Compound; Space group; System; Functional; Result
MoWO6; P4/mmm; +0.5% (001) biaxial strain; LDA; "strain energy per atom 1.479 meV atom⁻¹; average in-plane stress (tensile positive) 3.445 GPa"
LuF3; P-3m1; under uniaxial strain of -1.2% in the [0001] direction; PBE+D3; "strain energy per atom 1.992 meV atom⁻¹; uniaxial stress σ (positive in tension) -3.866 GPa"